Computed values

formula	case	theory	remark	quadrupole coupling C_Q of ⁷¹Ga [MHz]	field-gradient asymmetry η
a-InGaO (In:Ga = 1:5)	Ga atom (bonded to 4 O; 3.22 Å from the defect) at an O vacancy (charge 0; the missing O was bonded to 1 In and 2 Ga; nearest metals Ga at 1.5 Å, In at 1.8 Å, Ga at 2.3 Å, Ga at 3.2 Å and Ga at 3.4 Å)	r2SCAN	such values missed their lab check; a learned potential made the glass	-6.8	0.56